reaction Ru(acac)3* → Ru(CH3C(O)CC(CH3)O)(acac)2* + H* on Al-terminated RuAl(100), acac: acetylacetonate
functional: rev-vdW-DF2
remark: this method puts whole depositions too far uphill; close to its periodic image, so may depend on the cell's size
reaction energy (each species adsorbed separately): -2.51 eV